Within r2SCAN+rVV10, CuC₂H₄SI in P1̄, no. 2 is found to have a shear modulus of 7 GPa and a Young's modulus of 19 GPa.

ordered CdSiSb₀.₅As₁.₅ in C2, no. 5 was studied in HSE06 hybrid DFT, where its calculated band gap equals 1.12 eV.

A (0001) slab of CrSiSe₃ in R3̄, no. 148 was studied in r2SCAN+rVV10, where its surface energy equals 0.16 J/m2.

Within r2SCAN+U, MgMnSi₂O₆ in C2/c, no. 15 is found to have a shear modulus of 52 GPa and a Young's modulus of 135 GPa.

Within r2SCAN meta-GGA, La3Pd3Zn3H2 in P-62m (no spin) is found to have a density of 7.56 g/cm³, a cohesive energy of 3.63 eV/atom and a states at Fermi level of 0.64 per eV per atom.

Within HSE06 hybrid DFT, InB₃O₆ in P6₃mc, no. 186 is found to have a calculated band gap of 6.18 eV.

Tb₃Ni₂B₂N₃ in I4/mmm, no. 139 was studied in r2SCAN meta-GGA (remark: 4f moments left out), where its net moment equals 0.00 μB/atom.

Al₅Sb₃Te₃ in Pmm2, no. 25 was studied in an optimally tuned hybrid with spin-orbit coupling, where its calculated band gap equals 1.83 eV.

Within r2SCAN meta-GGA, a (110) slab of AgMgGaTe₃ in I4̄2d, no. 122 is found to have an ionization energy of 5.61 eV.

Rh₂Pd₁₃ in P1̄, no. 2 was studied in r2SCAN meta-GGA, where its net moment equals 0.57 μB/atom.

Within r2SCAN+rVV10, NaNb₂TeSe₃ in P3m1, no. 156 is found to have an energy of formation of -0.99 eV/atom.

Ge₃As₂Se₆ in R3̄m, no. 166 was studied in HSE06+D3, where its calculated band gap equals 0.49 eV.

inverse spinel Zn₂SnO₄ in Imma, no. 74 was studied in r2SCAN meta-GGA, where its energy of formation equals -1.72 eV/atom.

Within r2SCAN meta-GGA, a (101) slab of YCu₆Al₆ in Immm, no. 71 is found to have a surface energy of 1.62 J/m2.

A (211) slab of PdPt₇ in Fm3̄m, no. 225 was studied in r2SCAN meta-GGA, where its surface energy equals 1.89 J/m2.

Within HSE06 hybrid DFT, EuGd₂BeO₅ in Pnma, no. 62 is found to have a calculated least direct gap of 1.03 eV.

Nb₂Sb₄O₁₁ in P1̄, no. 2 was studied in HSE06 hybrid DFT, where its calculated band gap equals 3.52 eV.

Ba₃GeO₅ in I4/mcm, no. 140 was studied in HSE06 (on a learned potential's structures, which DFT didn't relax again where its forces were small, with any size correction from that potential's own relaxations, and in HSE06's lattice) (remark: here with no correction for the supercell's size), where its migration barrier for interstitial H in all three directions, by HSE06 equals 1.238 eV.

Ga32O47S in C2 was studied in B3LYP, where its calculated band gap with spin-orbit coupling equals 3.81 eV, its density equals 6.22 g/cm³ and its energy above competing phases equals 93 meV/atom.

Within r2SCAN+D4, NbTe₅ in P2₁/m, no. 11 is found to have a volume of 32.7 Å³/atom.

Within r2SCAN+U, HfVO4 in C2/m is found to have a density of 6.25 g/cm³ and an energy above competing phases of 45 meV/atom.

Within HSE06 hybrid DFT, TlPrS₂ in R3̄m, no. 166 (remark: 4f levels left out) is found to have a calculated least direct gap of 2.96 eV.

A (110) slab of B2 YIn was studied in RPBE, where its adsorption energy of H by RPBE equals -0.57 eV.

Within r2SCAN+rVV10, a neutral Bi vacancy in Ag3BiTe4 in C2/m is found to have a change of the net moment by a vacancy of 0.00 μB.

Within r2SCAN meta-GGA, ScNi₂Al in Fm3̄m, no. 225 is found to have an energy of formation of -0.62 eV/atom.

A (201) slab of Mg₂Nb₅O₉ in P4/mmm, no. 123 was studied in r2SCAN meta-GGA (remark: perhaps lowered by a distortion), where its surface energy equals 0.53 J/m2.

Within r2SCAN meta-GGA, a (001) slab of AuSn₃Se₂ in I4/mmm, no. 139 is found to have a surface energy of 0.20 J/m2.

A (112) slab of RbSnTe₂ in I4/mcm, no. 140 was studied in r2SCAN meta-GGA, where its ionization energy equals 4.06 eV.

Co₁₅Ga₁₆ in Fm3̄m, no. 225 was studied in r2SCAN meta-GGA, where its density equals 8.99 g/cm³, its cohesive energy equals 3.94 eV/atom and its states at Fermi level equals 0.232 per eV per atom.

AlNbO₄ in Pbcn, no. 60 was studied in r2SCAN meta-GGA, where its density equals 5.07 g/cm³, its energy above competing phases equals 17 meV/atom and its cohesive energy equals 6.64 eV/atom.

CaLa₅Sn₃ in P6₃/mcm, no. 193 was studied in r2SCAN meta-GGA, where its volume equals 32.3 Å³/atom.

Within r2SCAN meta-GGA, Mn2SbTe in P-6m2 is found to have an energy of formation of -0.31 eV/atom.